Formula	Space group	Method	Result
rock-salt ZnTe	#225	WC+SOC	DOS within ~0.2 eV of E_F 0.518 states/eV per atom; average v_F 6.185 10⁵ m/s
monoclinic Fe3PtNi4	#12	TM	DOS within ~0.2 eV of E_F 0.625 states/eV per atom; spin polarization near the Fermi level -49.59 %; maximum spin magnetic moment on a single atom 2.829 μ_B